First-principles data

We ran r2SCAN on HSE06 geometries on Ir substituting for Si in 4H-silicon carbide (4H polytype, charge -1, spin 1, on the hexagonal site of Si, about Cs symmetry, nucleus: C with 4 Si at 1.87 to 1.89 Å, 4.77 Å from the atom with the most spin, mean of 2 alike) (remark: the ground state is unsure; in a test radical the isotropic part was over 25% off the all-electron value) and found that its isotropic ¹³C hyperfine coupling a is 12.6 MHz and its axial ¹³C hyperfine coupling b (A∥ = a + 2b) is 0.90 MHz.
We ran r2SCAN+rVV10 on the reaction Si2H5* → SiH2* + SiH3* (decomposition of an adsorbed fragment; the group's SiH3 moves to a surface Ge atom that is three or more bonds from its site, and its Si atom bonds to a surface Ge atom that is two bonds from its site) at the two atoms of one dimer (Ge-Si2H5 and Ge-H) on otherwise clean Ge(001)-(2×1) surface (A = 2.56 nm² per surface cell) (remark: a state with two lone dangling bonds may have a lower, spin-polarized form; other bonds change too; the reference surface relaxed to a lower form) and found that its zero-point correction to the reaction energy is 0.01 eV.
When an O atom (bonded to 1 In, 1 Ga and 1 Zn; 2.83 Å from the defect) at an O vacancy with one H 2.2 Å away (charge -1; as H on metal; the missing O was bonded to 2 Ga and 1 Zn; the metals nearest to the vacant site are Ga at 1.6 Å, Ga at 1.6 Å, Zn at 2.1 Å, Ga at 3.2 Å and Zn at 3.4 Å) in amorphous InGaZnO4 (cooled at 3 K/ps) is calculated with DFT (r2SCAN) (remark: not checked against measurements; a learned potential made the glass; metals trap two of the electrons, and in HSE06 such forms are almost never as stable as charge +1; without the cell's charged background, about 0.2 eV higher per unit of positive charge; with the core hole its sign may differ), the initial-state O 1s binding-energy shift (relative to its element's mean in the defect-free film) is -0.32 eV and the initial-state O 1s binding-energy shift (relative to the same atom without the defect) is 0.00 eV.
We ran RPBE//rev-vdW-DF2 on Rh(acac)3(ads) → Rh(acac)2(ads) + acac(ads) on NH-precovered Rh(211) (5.6 NH/nm²) (1.78 nm² cell, acac: acetylacetonate) (remark: DFT didn't follow the whole path; the reactant is unbound in this method, so this means little) and found that its activation barrier from the adsorbed reactant is 2.68 eV.
We ran r2SCAN molecular dynamics on a recoiling Hf atom in HfO2 (monoclinic baddeleyite structure, axes a < b < c, β = 99°, bonded to 7 O, 192-atom cell at 0 K, kicked about 3° off [010], 38° from pointing at a bonded neighbour, on a line that passes 1.3 Å from the O atom 1.6 Å ahead, one trajectory after a recoil of 42.8 eV) (remark: there may be one vacancy fewer) and found that its number of vacant Hf sites left is 2 and its number of vacant O sites left is 0.00.
We ran PBEsol ΔSCF on r2SCAN+rVV10 geometries on a Se atom (bonded to 2 H, and to Ti of the surface) of intact adsorbed H2Se on clean C54-TiSi$_2$(001) (adsorbed at an areal density of 0.64/nm²) (remark: its lab check passed, but had no case like this; the thin slab distorts; the surface is metastable, as it has a lower form; its calibration, in a metal, may not carry over; at best metastable, as a reacted form is lower) and found that its core-level Se 3d5/2 binding energy (from the Fermi level, calibrated to one measured line) is 56.20 eV.
We ran LAK on r2SCAN geometries on an O atom (bonded to 3 In and 1 Zn; 2.66 Å from the defect) at an O vacancy (charge +2; the missing O was bonded to 4 In; nearest metals In at 2.2 Å, In at 2.5 Å, In at 2.6 Å, In at 2.7 Å and In at 3.1 Å) in amorphous In-Ga-Zn oxide (In:Ga:Zn = 3:1:1) (remark: such values missed their lab check; a learned potential made the glass; the sign means little, as η is near 1) and found that its quadrupole coupling C_Q of ¹⁷O is -3.25 MHz.
When Au interstitial migration in vanadium nitride (No. 187) is calculated with RPBE on r2SCAN geometries (remark: not checked against measurements), the migration barrier (within the (001) plane) is 1.17 eV, the migration barrier (in all three dimensions) is 1.35 eV and the solution energy at the highest saddle (against bulk Au) is 16.07 eV.
We ran r2SCAN+rVV10 on a 5-atom Fe cluster on bare β-Si3N4(0001) (lowest heaped or upright form) (remark: an atom lies within the surface; the surface is metastable, as it has a lower form) and found that its shortest Fe-Fe distance within the cluster is 2.38 Å, its shortest distance to a surface N atom is 1.94 Å, its net Bader charge on the cluster is 2.24 e, its net Hirshfeld spin moment on the cluster is 15.6 μB and its adhesion energy against the free cluster frozen in this shape (positive if bound) is 11.26 eV.
We ran RPBE//r2SCAN+rVV10 on the etch step (*O)SiF3 + HCl(g) → *OH + SiClF3(g) (HCl breaking the last Si-O back bond; once the site has reacted with 2 HF) on α-quartz SiO$_2$(10-10) with 7.6 vicinal silanols per nm² (simulation cell of 1.31 nm²) (remark: r2SCAN+rVV10 missed its lab check on barriers; a higher saddle may lie on the way) and found that its activation barrier (from the adsorbed state) is 1.54 eV, its transition-state energy (relative to the separated reactants) is 1.53 eV and its reverse barrier (from the adsorbed products) is 1.36 eV.
We ran r2SCAN on r2SCAN+rVV10 geometries on the reaction Si-O + HBr → Si-Br + H-O of one molecule with one Si-O bond in organosilicate glass (SiCOH) with one methyl group to three Si (modelled as Si30C10O55H30) (at one 1.63 Å bond picked for a low product, with the attacked Si bonded to 3 O and 1 C, and the leaving O to 2 Si at an angle of 151° to the bond) (remark: not checked against measurements; the glass is a bond-switching model) and found that its energy of the molecule beside the bond before it reacts (relative to the free gas and the empty glass) is 0.35 eV.
When Ni–CH$_3$N(CH$_2$)CH$_2$CH(CH$_3$)O bond cleavage in adsorbed Ni(CH$_3$N(CH$_2$)CH$_2$CH(CH$_3$)O) on Ni(111), with both fragments staying adsorbed is calculated with rev-vdW-DF2 (remark: this method puts whole depositions too far uphill), the reaction energy (each species adsorbed separately) is 0.32 eV.
When an H atom (neighbours Ga at 1.56 Å (which has 3 O); nearest O at 2.79 and 2.85 Å) at an O vacancy holding one H (charge 0; as H on metal; the missing O was bonded to 3 Ga; nearest metals Ga at 1.9 Å, Ga at 2.1 Å, Ga at 2.3 Å, Ga at 3.1 Å and Ga at 3.1 Å) in amorphous Ga$_2$O$_3$ is calculated with LAK on r2SCAN geometries (remark: a learned potential made the glass; this form is never the stable one in HSE06), the net s spin on the atom (in its PAW sphere) is 0.002 electrons.
When SiCl$_2$F(ads) → SiCl$_2$(ads) + F(ads) on Ti$_5$Si$_3$(0001) with mixed Si/Ti termination is calculated with RPBE//rev-vdW-DF2 (remark: the program warned about an electronic state; the barrier may be too low, as DFT didn't follow the whole path), the activation barrier from the adsorbed reactant is 0.60 eV.
We ran DD-RSH-CAM on Ba substituting for Hf in 1T-hafnium disulfide (No. 164) and found that its transition level above valence band (+2/0) is 0.84 eV and its transition level below conduction band (+2/0) is 1.22 eV.
We ran ωB97X-D3(BJ) on the gas-phase ligand exchange Ru(acac)2(CO)2 + AlCl3 → Ru(acac)Cl(CO)2 + Al(acac)Cl2 (acac: acetylacetonate) and found that its Ru-O distance (reacting bond in the first reactant) is 2.05 Å, its Ru-O Mayer bond order (reacting bond in the first reactant) is 0.96, its Hirshfeld charge on the Ru in the first reactant is 0.45 e, its Al-Cl distance (reacting bond in the second reactant) is 2.07 Å, its Al-Cl Mayer bond order (reacting bond in the second reactant) is 1.27 and its Hirshfeld charge on the Al in the second reactant is 0.54 e.
We ran r2SCAN+rVV10 on the ligand transfer F* + Ti(NMe2)4 → NMe2* + TiF(NMe2)3, which hands NMe2 to a top Li atom (originally bonded to 5 F) on LiF(100) (surface area of 1.18 nm² per cell) (remark: this method missed its lab check on barriers; a higher saddle may lie on the way; a lower path may exist; the saddle may be that of another motion) and found that its overall barrier (largest rise from any state to a later one, desorption included) is 2.28 eV.
We ran RPBE ΔSCF on r2SCAN+rVV10 geometries on a C atom (bonded to H and 2 C, and to 2 Mo of the surface) of intact adsorbed 2,2,6,6-tetramethyl-3,5-heptanedione (enol) on adsorbate-free Mo (110) facet (adsorbed at an areal density of 0.65/nm²) (remark: not checked against measurements) and found that its core-level C 1s binding-energy shift (relative to C bonded to H and 2 C in gaseous Hthd, after adding the adsorbate-free surface's work function) is -0.87 eV.
When adsorbed RuO$_4$ on fluorinated bixbyite-phase In$_2$O$_3$(111) with a bridging F density of 3.4 nm⁻² (intact molecule, surface coverage 0.56 nm^-2) is calculated with HSE06-D3//r2SCAN+rVV10 (remark: not checked against measurements), the adsorption energy (negative if bound) is -0.87 eV.
We ran LAK on r2SCAN geometries on Zn$_2$SnO$_4$ (P$_{4122}$) with 12.5% of the Sn sites occupied by Hf (1.5×10²¹ cm⁻³) (periodic neutral impurities, r2SCAN lattice of the undoped host, spin-orbit coupling neglected) (remark: the same calculation in HSE06 missed its lab check) and found that its computed change in the band gap on doping (between the host-like band edges) is 0.157 eV.
When a C atom (in C7H9; bonded to 3 C) of the adsorbed product of the step Ru(EtCp)2 → Ru(EtCp)* + EtCp* on Ir(111) with a quarter monolayer of O adsorbed at fcc hollows in a (2×2) pattern (adsorbed at an areal density of 0.98/nm²) is calculated with r2SCAN on r2SCAN+rVV10 geometries (remark: the product may have lower forms), the Bader charge of C (ground state) is -0.11 e, the Bader charge of C (with the core hole, counting its charge) is -1.18 e and the adsorbate's gain of Bader electrons with the core hole (which overstates the charge transfer) is 0.95.
When an S atom (in a molecule with no bond to the surface; bonded to H and C; accepting an H bond from O, donating an H bond to O) of intact adsorbed HexSH on hydroxylated α-Al2O3(0001), with 15.3 bridging OH per nm² (coverage 0.73 per nm²) is calculated with HSE06 ΔSCF on r2SCAN+rVV10 geometries (remark: its lab check passed, but had no case like this), the core-level S 2p3/2 binding energy (from the vacuum level of the adsorbate-free surface, calibrated to one measured line) is 167.60 eV.
We ran RPBE//r2SCAN+rVV10 on the reaction AlCl3(g) → AlCl2* + Cl* (dissociative adsorption; AlCl2 goes to the In atom and Cl to the N atom) at two bonded surface atoms (bare In and bare N) on clean InN(11-20) (1.40 nm² cell) (remark: not checked against measurements) and found that its adsorption energy before reaction (negative if bound) is -2.35 eV and its reaction energy (from the separated reactants to the product) is 0.28 eV.
When Si–Cl bond rupture by F⁻(aq) in the post-halogen-etch silicon model cluster Si(SiH$_3$)$_3$–Cl (associative pathway, 2 additional explicit waters, etchant concentration 1 mol/L) is calculated with r2SCAN-D4/SMD//B3LYP-D4 (remark: this method missed its lab check; rough, as its top isn't a saddle), the Gibbs energy barrier at 25 °C (largest rise from the reactants or any minimum reached first) is 27.7 kJ/mol and the log10 of the Eyring rate per bond in s⁻¹ (25 °C, 1 mol/L of etchant) is 7.9.
When a neutral Al atom on Si's site in 3C-SiC(001) 2×1 covered by H (A = 1.52 nm² per surface cell) is calculated with rev-vdW-DF2//r2SCAN+rVV10 (remark: r2SCAN+rVV10 missed its lab check; a carrier lies partly on the slab's underside; its electronic state is in doubt), the segregation energy from the ninth atomic layer to the third atomic layer (under a dimer row) (negative if favourable) is -0.03 eV.
We ran DD-r2SCAN on Os substituting for Mg in rocksalt magnesium oxide (total spin moment of 3 μB in the +3 charge state and 2 μB in the +2 charge state) and found that its mass-weighted displacement ΔQ between the charge states (+3/+2) is 1.07 amu^½ Å and its largest displacement of an atom between the charge states (+3/+2) is 0.09 Å.
We ran PBEsol on HSE06 geometries on the Ge–Sr complex (Ge$_\text{Zr}$–Sr$_\text{Zr}$) in monoclinic zirconium dioxide (charge -1, spin 1/2, about C1 symmetry, nucleus: Zr with 7 O at 2.00 to 2.36 Å, 2.15 Å from the atom with the most spin) (remark: this charge is never the stable one) and found that its quadrupole coupling eQVzz/h of ⁹¹Zr is -43.4 MHz and its net spin on the atom (in its Voronoi cell) is -0.011 electrons.
We ran r2SCAN ΔSCF on HSE06 geometries on a Si atom (bonded to 3 O at 1.62 to 1.63 Å and 1 Si at 2.35 Å; 2.1 Å from the defect's centre; 0.8 Å into the amorphous SiO2 from the SiO2/Hf0.5Zr0.5O2 interface nearest the channel's lower face) at an O vacancy (charge 0; 0.8 Å into the amorphous SiO2 from the SiO2/Hf0.5Zr0.5O2 interface nearest the channel's lower face) in a stack of Hf0.5Zr0.5O2/SiO2 on Si(001) (remark: atoms' shifts narrowly missed their lab check; one small model of the interface; atoms move off their sites; the frozen core made Si's shifts 12% too large in test molecules; includes this model's interface dipole) and found that its core-level Si 2p binding-energy shift (relative to the mean line inside the Si without the defect) is 2.54 eV.
We ran PBEsol with a finer k-mesh on r2SCAN+rVV10 geometries on a shorted capacitor of polar (Pca21) Hf0.5Zr0.5O2 (001) between W(110) electrodes (8 cation planes thick, ordered alloy, bcc W strained to fit the film, abrupt single-domain model, polarization counted from cubic fluorite, with Ru in place of the metal of the electrode's first plane at its top interface, polarized away from the top interface) (remark: the same calculation in HSE06 missed its lab check) and found that its electron barrier (interface that the polarization points away from) is 1.69 eV, its electron barrier (interface that the polarization points toward) is 1.76 eV, its hole barrier (interface that the polarization points away from) is 2.35 eV and its hole barrier (interface that the polarization points toward) is 2.28 eV.
We ran hybrid DFT (HSE06) on interstitial H in amorphous In-Hf-Zn oxide (In:Hf:Zn = 3:1:2) (145-atom sample no. 2) (remark: a learned potential made the glass; the activation energy is too high, to judge by measurements on In-Ga-Zn oxides) and found that its long-range migration barrier from the deepest site (charge +1) is 1.18 eV.
When solid C9H27B3N6 (SMILES CN(C)B1N(C)B(N(C)C)N(C)B(N(C)C)N1C) (molecular crystal, space group P-1, 2 formula units per primitive cell) is calculated with r2SCAN-D4//rev-vdW-DF2 (remark: the same calculation in rev-vdW-DF2 missed its lab check on differences between like compounds; melting and decomposition are ignored), the log10 of the vapor pressure in Pa (25 °C) is -0.9, the log10 of the vapor pressure in Pa (75 °C) is 1.7, the log10 of the vapor pressure in Pa (125 °C) is 3.7, the log10 of the vapor pressure in Pa (175 °C) is 5.1 and the sublimation temperature at a vapor pressure of 1 Torr is 357 K.
When Ir2 cluster on H-terminated Si(111) (one H per top Si atom) (lowest-energy structure found, surface reactions included) is calculated with r2SCAN+rVV10 (remark: this method missed its lab check; an atom lies within the surface; it reacts with the surface, and a lower structure may well be missing), the binding energy per atom against isolated adatoms (positive if bound) is 0.59 eV and the energy per atom relative to the bulk metal is 1.40 eV.